Computed values

baddeleyite-type hafnium oxide, nearest-neighbor Y$_{\mathrm{Hf}}$–F$_{\mathrm{O}}$ pair, charge -1, spin 1/2, on the O site with 3 Hf at a mean 2.08 Å, about C1 symmetry, nucleus: Hf with 7 O at 2.05 to 2.24 Å, 3.37 Å from the atom with the most spin
functional: r2SCAN on HSE06 geometries
spin density integrated over the atom's Voronoi cell: 0.033 electrons

4H-silicon carbide, pair made of substitutional vanadium on the silicon site and a silicon antisite on the carbon site, 4H polytype, charge 0, spin 1/2, on the quasi-cubic site of C and the quasi-cubic site of Si, about C1 symmetry, nucleus: C with 3 Si at 1.85 to 1.86 Å and 1 V at 1.97 Å, 1.97 Å from the atom with the most spin
functional: r2SCAN on HSE06 geometries
spin density integrated over the atom's Voronoi cell: 0.007 electrons